crystal, symmetry, case, method, remark, highest zone-center phonon frequency [cm⁻¹]
AuIn3As2Te2, "P-4m2, No. 115", at 4 GPa, PBEsol, without LO-TO splitting, 229